Simulation summary

AgIn₂₇As₂₇I (R3, No. 146) by HSEsol => energy of formation -0.3 eV/atom
Mg₁₆Cd₇SnSe₈S₁₆ (Pm, No. 6) by HSEsol => energy of formation -1.2 eV/atom
Rh₂HfGa (I4/mmm, No. 139) by r²SCAN => energy of formation -1.0 eV/atom
Pb₇HgCr₈O₃₂ (P1, No. 1) by r²SCAN => energy of formation -1.7 eV/atom
Sc₃₁As₁₀S₃₀ (P1, No. 1) by r2SCAN+rVV10 => energy of formation -2.0 eV/atom
Sc3ZrAlSi2Te (Cmcm) by r2SCAN+rVV10 => energy of formation -0.9 eV/atom
RbV₃W₆Si₁₈N₃₆ (P6̄m2, No. 187) by r²SCAN => energy of formation -1.1 eV/atom
Zn₂NiO₄ (C2/m, No. 12) by r²SCAN => energy of formation -1.3 eV/atom
V2Ni2Pt (C2/m) by r²SCAN => energy of formation -0.3 eV/atom
YFe5Ge (P4/nmm) by r²SCAN => energy of formation -0.2 eV/atom
GaGeTe (R-3m) by r2SCAN+D4 => energy of formation -0.3 eV/atom
AuSc₁₅Ge₈Se₃₂ (C2/m, No. 12) by r2SCAN+rVV10 => energy of formation -1.3 eV/atom